Computed values

A surface O atom (bonded to 2 Si, and to Hf of the adsorbate; 0.7 Å below the adsorbate-free surface's top heavy atom) beside intact adsorbed Hf(MeCp)2Me(OMe) on dehydrated a-SiO2 (strained, exposed Si sites, 1.4 free OH nm⁻²) (coverage 0.69 per nm²) was studied in r²SCAN+rVV10 (remark: one small patch, and a learned potential made the glass; the surface is metastable, as it has a lower form), where its d_min(O–Si) equals 1.63 Å, its longest O–Si bond length equals 1.97 Å and its O–Hf bond length to the adsorbate equals 2.38 Å. Within r²SCAN+rVV10, a surface O atom (bonded to 2 Si; accepting an H bond from O; 0.9 Å below the adsorbate-free surface's top heavy atom) beside reacted XeF2 (split into Xe (with no bond to the surface) and 2 × F (on Si)) on Si(100)-2×1 surface saturated with H–Si–Si–OH dimers, all oriented the same way within a row (coverage 0.85 per nm²) (remark: other products may be lower) is found to have a d_min(O–Si) of 1.64 Å, a longest O–Si bond length of 1.67 Å and a d(H···A) of the H-bond accepted from O of 2.21 Å.